With DD-PBE0 on HSE06 geometries, we obtain for the nitrogen–silicon complex (N_O–Si_In) in c-In2O3 (charge +3, spin 1/2, on the In site with 6 O at a mean 2.19 Å, about C1 symmetry, nucleus: In with 5 O at 2.09 to 2.31 Å, 3.56 Å from the atom with the most spin) (remark: the sign means little, as η is near 1) a CQ(¹¹⁵In) of 216 MHz.
Calculations on a zinc divacancy (V_Zn–V_Zn) in InGaZnO4 [P2/m] (Ga and Zn ordered in rows, charge -1, spin 1/2, about C1 symmetry, nucleus: In with 6 O at 2.08 to 2.27 Å, 4.67 Å from the atom with the most spin) with HSE06 yield a CQ(¹¹⁵In) of 242 MHz, an asymmetry parameter of the electric-field-gradient (EFG) tensor of 0.87 and an atomic spin population (Voronoi partitioning) of 0.000 electrons.